Computed values

Task: estimate the DFT-HSE06 result for the (100) Cu2Pt2Y surface (I4/mmm) (t_film = 7.5 Å) (remark: doubtful: it includes the strain energy of another functional's geometry).
Answer: surface energy 1.46 J m⁻²

Q: What does WC give for the (111) bcc Na surface (t_film = 4.8 Å) (remark: doubtful: it includes the strain energy of another functional's geometry)?
A: The surface energy is 0.25 J m⁻².
In experiments on Na (Im-3m), the mean surface energy is 0.28 J/m².

Task: estimate the r2SCAN+SOC result for the (100) surface of BaIrCu (C2/m) (5.3 Å film) (remark: doubtful: it includes the strain energy of another functional's geometry).
Answer: surface energy 0.62 J m⁻²

Task: estimate the DFT-PBEsol result for the (100) F5Fr2OV surface (I4mm) (t_film = 12.7 Å) (remark: doubtful: the cell isn't fully relaxed).
Answer: surface energy 0.12 J m⁻²